Simulation summary

tetragonal CuYS2 (copper yttrium sulfide) [P-4m2]
functional: MGGAC
strong-absorption onset (α = 10 μm⁻¹): 2.585 eV
spectral reflectance at 589 nm: 24.57 %
index of refraction at 589 nm: 2.966
optical constant k at λ = 589 nm: 0.025
index of refraction at 193 nm: 2.178
optical constant k at λ = 193 nm: 1.247

trigonal VTi3Se3Te5 [P3m1]
functional: DFT-LDA
net spin moment: 0.06 μ_B/atom

trigonal RbMgBiCl6 (rubidium magnesium bismuth chloride) [P312], under 3 GPa
functional: DD-RSH-CAM
calculated direct gap E_g,dir: 6.310 eV
median of the energy distribution of optical transitions: 11.57 eV

orthorhombic intermetallic Ir3Co [Imm2], spin spiral with a rotation angle of 120°
functional: DFT (PBEsol)
net spin moment: 0.00 μ_B/atom

monoclinic Mg4CdZnS6 (magnesium cadmium zinc sulfide) [P2/m]
functional: SevenNet-l3i5 (machine-learned potential)
remark: without LO-TO splitting
top zone-centre optical mode: 318 1/cm

75R-SiC
functional: TPSS
remark: doubtful: it includes the strain energy of another functional's geometry
E_form: -0.37 eV per atom
measured: SiC (cubic, beta, F-43m): formation enthalpy = -65.3 kJ/mol, or -0.338 eV/atom (298.15 K)

rhombohedral ordered Zr0.5Ti0.5PdSi [R3m], ε_biax = +0.8% in the (11-20) plane
functional: HSE06 hybrid DFT
calculated band gap E_g: 1.00 eV

cubic WS3 (tungsten sulfide) [Pm-3m], uniaxial strain ∥ [111]: -0.5%
functional: r2SCAN meta-GGA
remark: doubtful: the k-mesh, or the interpolation on it, may be too coarse
lattice parameter a: 4.664 Å
density ρ: 4.582 g/cm^3
mean nearest-neighbour distance: 2.332 Å
distance from sulfur to the closest atom in its first coordination shell: 2.332 Å
longest S bond length in the first coordination shell: 2.332 Å
mean ε_trans: 0.189 %